Calculated properties

Within r2SCAN ΔSCF on r2SCAN+rVV10 geometries, an O atom (in C4H10O2Sb; bonded to C and Sb) of the adsorbed product of the step O-H* + Sb(OEt)3 → O-Sb(OEt)2* + EtOH on silanol-terminated SiO2 (α-cristobalite, (101) face) with 4.9 single ≡Si–OH sites per nm² (surface concentration Γ = 0.61 nm⁻²) (remark: not checked against measurements; the product may have lower forms) is found to have an initial-state part of the O 1s shift (relative to O bonded to C and Sb in gaseous Sb(OEt)3) of 0.44 eV.